Computed values

Crystal; Symmetry; System; Theory; E_form [eV]
molybdenum phosphide (MoP); P3m1, No. 156; neutral V_Mo defect, P-rich environment, 36 atoms per supercell; PBE; 0.82